- diamond cubic Si in Fd-3m, S on Si's site next to interstitial Cl, charge 0, spin 1/2, about Cs symmetry, nucleus: Si with 3 Si at 2.30 to 2.31 Å, with the most spin: PBEsol on HSE06 geometries net spin on the atom (in its Voronoi cell) 0.299 electrons